1. Mg2WO5 [Cmcm]: HSE06 with spin-orbit coupling where it matters, over all directions mean electron mass 1.45 m_e
2. hafnium aluminum carbide Hf3AlC [Cmcm, no. 63], dilute Sc solute: r²SCAN heat of solution of Sc 0.06 eV, heat of solution of Sc at saturation 0.27 eV, change of volume by one atom of Sc 1.2 Å³